Computed values

W4B3, (010) surface slab, roughly 8 Å in thickness, outermost W sites occupied by Cr | r2SCAN meta-GGA | magnetization M: 0.67 Bohr magnetons per atom
ordered CdS0.375Se0.625 (P3m1), neutral Cd vacancy (site 1 of 8), 48-atom supercell, referenced to the pure elements | DFT-LDA (remark: doubtful: it includes the strain energy of another functional's geometry) | E_form: 3.91 eV
Sr3BaSb2O (I4mm), (1 0 0) slab, 12.4 Å thick film | r2SCAN meta-GGA | surface energy σ: 0.81 J/m2
Ti6CrMn3Ir2 (Amm2) | DFT (PBEsol) | magnetization M: 0.13 Bohr magnetons per atom
Bi5S7 (C2/m), neutral S vacancy (site 3 of 4), in the sulfur-rich limit, using a cell of 36 atoms | r2SCAN meta-GGA | E_form: 1.08 eV
AlRu3Sc2 (Cmmm), (0 1 0) slab, 19.7 Å thick film | HSE06 hybrid DFT (remark: doubtful: it includes the strain energy of another functional's geometry) | surface energy σ: 2.04 J/m2
Cu5Pt2Co2 (Imm2) | MACE-MPA-0 (machine-learned potential) | ΔHf: 0.00 eV per atom
La3PAs2 (Immm), (0 0 1) slab, 19.3 Å thick film | HSEsol | calculated E_gap: 0.00 eV
NbTa5C6 (P-3m1) | DFT (PBEsol) | electronic DOS in a window of about ±0.4 eV centered on the Fermi energy: 0.299 states/eV per atom
GaTaO4 (Pnc2), neutral Ta vacancy, 24-atom cell, from the pure elements | AM05 (remark: doubtful: it includes the strain energy of another functional's geometry) | E_form: 17.61 eV
Hf6O (C2/m), P-on-O substitution, substitution level 1/4 | DFT (PBEsol) | substitution energy E_sub: 4.32 eV
CdCa2Sb2 (Pnma), (0 1 0) slab, 9.2 Å thick film | HSE06 hybrid DFT | calculated E_gap: 1.05 eV
CdPo (F-43m), (1 1 0) slab, 14.2 Å thick film | N12-SX | electron affinity χ: 3.99 eV
Ba2SiSe3S (P21) | HSE06 hybrid DFT | ΔHf: -1.69 eV per atom
ZrO2 (Pca21), Cd-on-Zr substitution, dopant: Cd, 25% | r2SCAN meta-GGA | net spin magnetic moment per cell: 2 Bohr magnetons | maximum site-projected spin moment: 0.566 Bohr magnetons
Bi4Y5Se (I4/m), (1 0 0) slab, 4.8 Å thick film | r2SCAN meta-GGA | surface energy σ: 0.80 J/m2